Within LDA, ScGaO₃ [C2/m, No. 12] is found to have an orientationally averaged effective hole mass (harmonic average) of 1.976 m₀.

Within PBE+U, Cu2GaScO4 [P-3m1] is found to have an orientationally averaged effective hole mass (harmonic average) of 2.324 m₀.

Within MS2, LaBiAl2O6 [I-42m] is found to have an orientationally averaged effective hole mass (harmonic average) of 1.305 m₀.

Ga2Al2SbAs3 [Cm] was studied in PBE+D3(BJ), where its orientationally averaged effective hole mass (harmonic average) equals 0.127 m₀.

Within r2SCAN, B₂NP [P3m1, No. 156] is found to have an orientationally averaged effective hole mass (harmonic average) of 0.309 m₀.

CaTi2GeO6 [Fm-3m] (on the lattice of CaTi2SnO6) was studied in LDA (remark: doubtful), where its orientationally averaged effective hole mass (harmonic average) equals 1.266 m₀.

Within rev-vdW-DF2, ordered Ge₀.₇₅Si₀.₂₅O₂ [C2/m, No. 12] is found to have an orientationally averaged effective hole mass (harmonic average) of 1.310 m₀.

MgSn₅O₆ [P4mm, No. 99] was studied in r2SCAN+rVV10, where its orientationally averaged effective hole mass (harmonic average) equals 1.235 m₀.